Q: What does HSE06, on the structure from r²SCAN+rVV10, of the electrons alone, at long wavelengths give for MoBe2ZnN4 in I-4, tetragonal?
A: The HSE06 refractive index is 2.546 and the optical birefringence from the HSE06 hybrid functional is 0.039.